We ran r2SCAN molecular dynamics on the recoil ejection of H from the surface of α-cristobalite SiO2(101) with 4.9 Si-H per nm² (kick along the outward normal to the H atom, which has 1 H-Si bond to the surface and is outermost, 1.63 nm² cell at 0 K) (remark: not checked against measurements; from the kinematics of one elastic head-on hit from behind, so not a sputtering threshold) and found that its binary-collision lower limit on the He ion energy needed for the threshold recoil is 6.84 eV, its binary-collision lower limit on the Ne ion energy needed for the threshold recoil is 24.3 eV, its binary-collision lower limit on the Ar ion energy needed for the threshold recoil is 45.8 eV, its binary-collision lower limit on the Kr ion energy needed for the threshold recoil is 93.7 eV, its binary-collision lower limit on the Xe ion energy needed for the threshold recoil is 145 eV and its electron beam energy at the knock-on threshold is 2.02 keV.
We ran r2SCAN molecular dynamics on the recoil ejection of Cl from the surface of Si(111) with an on-top H monolayer (one per top Si) in which Cl replaces H at an areal density of 0.9 nm⁻² (kick along the outward normal to the Cl atom, which has 1 Cl-Si bond to the surface and is outermost, 1.15 nm² cell at 0 K) (remark: this method missed its lab check on differences between elements' cohesive energies; from the kinematics of one elastic head-on hit from behind, so not a sputtering threshold) and found that its binary-collision lower limit on the He ion energy needed for the threshold recoil is 13.1 eV, its binary-collision lower limit on the Ne ion energy needed for the threshold recoil is 5.15 eV, its binary-collision lower limit on the Ar ion energy needed for the threshold recoil is 4.78 eV, its binary-collision lower limit on the Kr ion energy needed for the threshold recoil is 5.70 eV, its binary-collision lower limit on the Xe ion energy needed for the threshold recoil is 7.11 eV and its electron beam energy at the knock-on threshold is 71.9 keV.
When the recoil ejection of F from the surface of clean W(110) surface after addition of 10.6 F/nm² (kick along the outward normal to the F atom, which has 2 F-W bonds to the surface and is outermost, 0.85 nm² cell at 0 K) is calculated with r2SCAN molecular dynamics (remark: this method missed its lab check on differences between elements' cohesive energies; from the kinematics of one elastic head-on hit from behind, so not a sputtering threshold), the binary-collision lower limit on the He ion energy needed for the threshold recoil is 9.33 eV, the binary-collision lower limit on the Ne ion energy needed for the threshold recoil is 5.37 eV, the binary-collision lower limit on the Ar ion energy needed for the threshold recoil is 6.14 eV, the binary-collision lower limit on the Kr ion energy needed for the threshold recoil is 8.90 eV, the binary-collision lower limit on the Xe ion energy needed for the threshold recoil is 12.1 eV and the electron beam energy at the knock-on threshold is 44.5 keV.
When the recoil ejection of Cl from the surface of initially bare Cu(110), then modified (added Cl: 8.4 per nm²) (kick along the outward normal to the Cl atom, which has 2 Cl-Cu bonds to the surface and is outermost, 0.72 nm² cell at 0 K) is calculated with r2SCAN molecular dynamics (remark: this method missed its lab check on differences between elements' cohesive energies; from the kinematics of one elastic head-on hit from behind, so not a sputtering threshold), the binary-collision lower limit on the He ion energy needed for the threshold recoil is 10.6 eV, the binary-collision lower limit on the Ne ion energy needed for the threshold recoil is 4.18 eV, the binary-collision lower limit on the Ar ion energy needed for the threshold recoil is 3.88 eV, the binary-collision lower limit on the Kr ion energy needed for the threshold recoil is 4.62 eV, the binary-collision lower limit on the Xe ion energy needed for the threshold recoil is 5.77 eV and the electron beam energy at the knock-on threshold is 59.0 keV.
We ran r2SCAN molecular dynamics on the recoil ejection of O from the surface of fluorinated monoclinic HfO2(001), with 7.6 bridging F per nm² (kick along the outward normal to the O atom, which has 3 O-Hf bonds to the surface and lies 1.71 Å below the highest atom, 1.06 nm² cell at 0 K) (remark: not checked against measurements; from the kinematics of one elastic head-on hit from behind, so not a sputtering threshold) and found that its binary-collision lower limit on the He ion energy needed for the threshold recoil is 18.5 eV, its binary-collision lower limit on the Ne ion energy needed for the threshold recoil is 12.0 eV, its binary-collision lower limit on the Ar ion energy needed for the threshold recoil is 14.5 eV, its binary-collision lower limit on the Kr ion energy needed for the threshold recoil is 22.0 eV, its binary-collision lower limit on the Xe ion energy needed for the threshold recoil is 30.6 eV and its electron beam energy at the knock-on threshold is 80.1 keV.